First-principles data

Q: What does r²SCAN give for tetragonal Cs1 Fe1 H6 K2 [I4/mmm]?
A: The average atomic basin volume of cesium from Bader analysis is 35.3 Å^3, the average atomic basin volume of potassium from Bader analysis is 21.1 Å^3, the average atomic basin volume of iron from Bader analysis is 12.8 Å^3 and the average atomic basin volume of hydrogen from Bader analysis is 10.3 Å^3.

Q: What does r²SCAN give for Ti2TaGe [P4/mmm]?
A: The average atomic basin volume of titanium from Bader analysis is 11.3 Å^3, the average atomic basin volume of tantalum from Bader analysis is 21.7 Å^3 and the average atomic basin volume of germanium from Bader analysis is 21.0 Å^3.

Q: What does r²SCAN give for monoclinic Ba1 Be1 N3 U1 [P2_1/m]?
A: The average atomic basin volume of barium from Bader analysis is 25.4 Å^3, the average atomic basin volume of beryllium from Bader analysis is 1.7 Å^3, the average atomic basin volume of uranium from Bader analysis is 16.8 Å^3 and the average atomic basin volume of nitrogen from Bader analysis is 16.8 Å^3.

Task: estimate the r2SCAN+rVV10 result for monoclinic Sb5 Sr1 [C2/m].
Answer: average atomic basin volume of strontium from Bader analysis 20.5 Å^3 and average atomic basin volume of antimony from Bader analysis 32.2 Å^3

Task: estimate the r²SCAN result for BaTa2N4 [Cc].
Answer: average atomic basin volume of barium from Bader analysis 28.6 Å^3, average atomic basin volume of tantalum from Bader analysis 12.7 Å^3 and average atomic basin volume of nitrogen from Bader analysis 20.4 Å^3

Q: What does r²SCAN give for tetragonal Ni2 Sc1 Sn3 [I4/mmm]?
A: The average atomic basin volume of scandium from Bader analysis is 13.3 Å^3, the average atomic basin volume of nickel from Bader analysis is 16.6 Å^3 and the average atomic basin volume of tin from Bader analysis is 24.3 Å^3.

Q: What does r²SCAN give for orthorhombic Cl1 O3 Sr1 V1 [Pnma]?
A: The average atomic basin volume of strontium from Bader analysis is 17.1 Å^3, the average atomic basin volume of vanadium from Bader analysis is 6.9 Å^3, the average atomic basin volume of oxygen from Bader analysis is 13.9 Å^3 and the average atomic basin volume of chlorine from Bader analysis is 26.8 Å^3.

Q: What does r²SCAN give for cubic Mo1 Zn3 [Pm-3m]?
A: The average atomic basin volume of molybdenum from Bader analysis is 16.3 Å^3 and the average atomic basin volume of zinc from Bader analysis is 13.2 Å^3.

Q: What does r²SCAN give for La2Rh4SnP3 [P-4m2]?
A: The average atomic basin volume of lanthanum from Bader analysis is 20.0 Å^3, the average atomic basin volume of rhodium from Bader analysis is 18.0 Å^3, the average atomic basin volume of tin from Bader analysis is 17.7 Å^3 and the average atomic basin volume of phosphorus from Bader analysis is 16.9 Å^3.

Task: estimate the r²SCAN result for cubic Ba2 Hf1 In1 O6 [Fm-3m].
Answer: average atomic basin volume of barium from Bader analysis 22.8 Å^3, average atomic basin volume of indium from Bader analysis 11.0 Å^3, average atomic basin volume of hafnium from Bader analysis 9.7 Å^3 and average atomic basin volume of oxygen from Bader analysis 13.9 Å^3

Task: estimate the r²SCAN result for monoclinic B4 O13 Sr7 [C2/c].
Answer: average atomic basin volume of strontium from Bader analysis 16.4 Å^3, average atomic basin volume of boron from Bader analysis 1.6 Å^3 and average atomic basin volume of oxygen from Bader analysis 16.0 Å^3

Q: What does r2SCAN+rVV10 give for orthorhombic Sb1 Y2 Zn1 [Amm2]?
A: The average atomic basin volume of yttrium from Bader analysis is 18.1 Å^3, the average atomic basin volume of zinc from Bader analysis is 27.7 Å^3 and the average atomic basin volume of antimony from Bader analysis is 36.4 Å^3.

Q: What does r2SCAN+rVV10 give for monoclinic Ni1 Sb2 Se4 [C2/m]?
A: The average atomic basin volume of nickel from Bader analysis is 11.8 Å^3, the average atomic basin volume of antimony from Bader analysis is 24.1 Å^3 and the average atomic basin volume of selenium from Bader analysis is 28.4 Å^3.

Task: estimate the r2SCAN+rVV10 result for monoclinic Cl4 F1 Rb1 [C2/c].
Answer: average atomic basin volume of rubidium from Bader analysis 26.1 Å^3, average atomic basin volume of chlorine from Bader analysis 27.8 Å^3 and average atomic basin volume of fluorine from Bader analysis 16.2 Å^3

Q: What does r²SCAN give for Ba3Sr2In4 [P-3m1]?
A: The average atomic basin volume of barium from Bader analysis is 32.7 Å^3, the average atomic basin volume of strontium from Bader analysis is 24.6 Å^3 and the average atomic basin volume of indium from Bader analysis is 49.1 Å^3.

Task: estimate the r2SCAN+U result for Na2UTaO6 [P4mm].
Answer: average atomic basin volume of sodium from Bader analysis 9.6 Å^3, average atomic basin volume of uranium from Bader analysis 15.3 Å^3, average atomic basin volume of tantalum from Bader analysis 9.5 Å^3 and average atomic basin volume of oxygen from Bader analysis 16.2 Å^3